Simulation summary

With DFT-r2SCAN, we obtain for RuTa4 (110) (space group #87) (15.3 Å film) a nearest-neighbor distance averaged over all atoms of 2.734 angstrom, a separation of the film's two opposite outermost atomic planes of 13.99 angstrom and a closest atom–atom distance of 2.616 angstrom.

With DFT-r2SCAN, we obtain for the (001) surface of Zr6NO2 (space group Pnnm) (9.7 Å film) a nearest-neighbor distance averaged over all atoms of 2.201 angstrom, a separation of the film's two opposite outermost atomic planes of 8.035 angstrom and a closest atom–atom distance of 2.118 angstrom.

Calculations on the (10-10) surface of Ca3Pd2Ga3Ge (space group P-62m) (6.3 Å film) with DFT-r2SCAN yield a nearest-neighbor distance averaged over all atoms of 2.725 angstrom, a separation of the film's two opposite outermost atomic planes of 5.013 angstrom and a closest atom–atom distance of 2.580 angstrom.

Calculations on Co4Fe5 (110) (space group #139) (5.9 Å film) with DFT-PBEsol yield a nearest-neighbor distance averaged over all atoms of 2.390 angstrom, a separation of the film's two opposite outermost atomic planes of 3.941 angstrom and a closest atom–atom distance of 2.348 angstrom.

Calculations on a film with its surfaces parallel to the (010) planes of YLuO4 (about 7 Å thick (on the ordered crystal's own axes), with Sc for the outermost Lu) with DFT-PBEsol yield a nearest-neighbor distance averaged over all atoms of 1.882 angstrom, a thickness excluding van der Waals radii of 5.449 angstrom and a distance from a substituted site to the nearest host atom in the film of 2.014 angstrom.

With DFT-r2SCAN, we obtain for SnNi8As2 (001) (space group #2) (18.0 Å film) a nearest-neighbor distance averaged over all atoms of 2.331 angstrom, a separation of the film's two opposite outermost atomic planes of 16.31 angstrom and a closest atom–atom distance of 2.266 angstrom.

Calculations on ZrBaP2 (11-20) (space group #166) (7.8 Å film) with DFT-r2SCAN yield a nearest-neighbor distance averaged over all atoms of 2.703 angstrom, a separation of the film's two opposite outermost atomic planes of 6.571 angstrom and a closest atom–atom distance of 2.497 angstrom.

Calculations on a film with its surfaces parallel to the (001) planes of Ga6Ir4Y (about 9 Å thick (on the ordered crystal's own axes), with Ge for the outermost Ga) with DFT-PBEsol yield a nearest-neighbor distance averaged over all atoms of 2.501 angstrom, a thickness excluding van der Waals radii of 8.249 angstrom and a distance from a substituted site to the nearest host atom in the film of 2.546 angstrom.

Calculations on Ag3SiTe4 (100) (space group #121) (6.2 Å film) with DFT-r2SCAN yield a nearest-neighbor distance averaged over all atoms of 2.577 angstrom, a separation of the film's two opposite outermost atomic planes of 6.362 angstrom and a closest atom–atom distance of 2.507 angstrom.

Calculations on a sheet of MnPt2Se6 (space group C2/m) (2 layers) with r2SCAN+rVV10 yield a nearest-neighbor distance averaged over all atoms of 2.493 angstrom, a thickness excluding van der Waals radii of 8.637 angstrom and a mean spacing of neighbouring layers of 5.882 angstrom.

Calculations on CuYP (110) (space group #109) (5.5 Å film) with DFT-r2SCAN yield a nearest-neighbor distance averaged over all atoms of 2.428 angstrom, a separation of the film's two opposite outermost atomic planes of 4.233 angstrom and a closest atom–atom distance of 2.241 angstrom.

Calculations on BiSn2Au (11-20) (space group #166) (6.4 Å film) with DFT-r2SCAN yield a nearest-neighbor distance averaged over all atoms of 2.829 angstrom, a separation of the film's two opposite outermost atomic planes of 4.603 angstrom and a closest atom–atom distance of 2.721 angstrom.

Calculations on Nb2Te3 (010) (space group #12) (5.5 Å film) with DFT-PBEsol yield a nearest-neighbor distance averaged over all atoms of 2.716 angstrom, a separation of the film's two opposite outermost atomic planes of 4.133 angstrom and a closest atom–atom distance of 2.623 angstrom.

Calculations on the (110) surface of RhCo4Ga5 (space group P4/mmm) (8.2 Å film) with DFT-PBEsol yield a nearest-neighbor distance averaged over all atoms of 2.429 angstrom, a separation of the film's two opposite outermost atomic planes of 6.489 angstrom and a closest atom–atom distance of 2.367 angstrom.

With DFT-r2SCAN, we obtain for SnCo2Zr2 (110) (space group #65) (3.7 Å film) a nearest-neighbor distance averaged over all atoms of 2.479 angstrom, a separation of the film's two opposite outermost atomic planes of 2.214 angstrom and a closest atom–atom distance of 2.452 angstrom.

Calculations on CoRh4 (10-11) (space group #166) (6.9 Å film) with DFT-PBEsol yield a nearest-neighbor distance averaged over all atoms of 2.520 angstrom, a separation of the film's two opposite outermost atomic planes of 5.960 angstrom and a closest atom–atom distance of 2.451 angstrom.

With DFT-r2SCAN, we obtain for CuRhYLa (110) (space group #216) (7.4 Å film) a nearest-neighbor distance averaged over all atoms of 2.902 angstrom, a separation of the film's two opposite outermost atomic planes of 5.292 angstrom and a closest atom–atom distance of 2.699 angstrom.

Calculations on Al5Rh6Mn (010) (space group #65) (6.3 Å film) with DFT-r2SCAN yield a nearest-neighbor distance averaged over all atoms of 2.553 angstrom, a separation of the film's two opposite outermost atomic planes of 4.310 angstrom and a closest atom–atom distance of 2.528 angstrom.

Calculations on TiGeO4 (001) (space group #14) (9.8 Å film) with DFT-r2SCAN yield a nearest-neighbor distance averaged over all atoms of 1.842 angstrom, a separation of the film's two opposite outermost atomic planes of 8.860 angstrom and a closest atom–atom distance of 1.794 angstrom.

Calculations on Y3N2 (11-20) (space group #166) (6.9 Å film) with DFT-r2SCAN yield a nearest-neighbor distance averaged over all atoms of 2.234 angstrom, a separation of the film's two opposite outermost atomic planes of 5.368 angstrom and a closest atom–atom distance of 2.161 angstrom.

Calculations on Cu4Ni3 (100) (space group #12) (8.2 Å film) with DFT-PBEsol yield a nearest-neighbor distance averaged over all atoms of 2.422 angstrom, a separation of the film's two opposite outermost atomic planes of 7.455 angstrom and a closest atom–atom distance of 2.382 angstrom.

With DFT-r2SCAN, we obtain for the (11-20) surface of Pt2PdGe4 (space group R-3m) (7.9 Å film) a nearest-neighbor distance averaged over all atoms of 2.475 angstrom, a separation of the film's two opposite outermost atomic planes of 6.447 angstrom and a closest atom–atom distance of 2.401 angstrom.

With DFT-r2SCAN, we obtain for BiSrK (10-10) (space group #194) (15.3 Å film) a nearest-neighbor distance averaged over all atoms of 3.392 angstrom, a separation of the film's two opposite outermost atomic planes of 13.69 angstrom and a closest atom–atom distance of 3.305 angstrom.

With DFT-r2SCAN, we obtain for the (11-20) surface of Zr4SnC2Sb (space group P-6m2) (5.1 Å film) a nearest-neighbor distance averaged over all atoms of 2.391 angstrom, a separation of the film's two opposite outermost atomic planes of 4.205 angstrom and a closest atom–atom distance of 2.164 angstrom.

Calculations on the (100) surface of Ti5In2Bi (space group I4/mmm) (10.4 Å film) with DFT-r2SCAN yield a nearest-neighbor distance averaged over all atoms of 2.892 angstrom, a separation of the film's two opposite outermost atomic planes of 8.811 angstrom and a closest atom–atom distance of 2.811 angstrom.

With DFT-r2SCAN, we obtain for Ir8Nb (110) (space group #139) (11.6 Å film) a nearest-neighbor distance averaged over all atoms of 2.681 angstrom, a separation of the film's two opposite outermost atomic planes of 9.524 angstrom and a closest atom–atom distance of 2.655 angstrom.

Calculations on Z-phase CrNbN (110) (6.4 Å film) with DFT-r2SCAN yield a nearest-neighbor distance averaged over all atoms of 2.040 angstrom, a separation of the film's two opposite outermost atomic planes of 4.570 angstrom and a closest atom–atom distance of 1.990 angstrom.

With DFT-r2SCAN, we obtain for AgRu5Y6 (001) (space group #71) (14.3 Å film) a nearest-neighbor distance averaged over all atoms of 2.887 angstrom, a separation of the film's two opposite outermost atomic planes of 12.26 angstrom and a closest atom–atom distance of 2.796 angstrom.

Calculations on the (10-10) surface of Sr2Ag3In6 (space group P-62m) (21.9 Å film) with DFT-r2SCAN yield a nearest-neighbor distance averaged over all atoms of 2.880 angstrom, a separation of the film's two opposite outermost atomic planes of 19.68 angstrom and a closest atom–atom distance of 2.660 angstrom.

Calculations on Zn6Cu5Pt (001) (space group #71) (11.5 Å film) with DFT-PBEsol yield a nearest-neighbor distance averaged over all atoms of 2.535 angstrom, a separation of the film's two opposite outermost atomic planes of 9.680 angstrom and a closest atom–atom distance of 2.487 angstrom.

With DFT-PBEsol, we obtain for a film with its surfaces parallel to the (110) planes of RhNb4Ta3 (about 9 Å thick, with Mo for the outermost Nb) a nearest-neighbor distance averaged over all atoms of 2.653 angstrom, a thickness excluding van der Waals radii of 6.782 angstrom and a distance from a substituted site to the nearest host atom in the film of 2.593 angstrom.

Calculations on the (110) surface of HgZnO2 (space group I-42d) (3.5 Å film) with DFT-r2SCAN yield a nearest-neighbor distance averaged over all atoms of 1.889 angstrom, a separation of the film's two opposite outermost atomic planes of 2.634 angstrom and a closest atom–atom distance of 1.822 angstrom.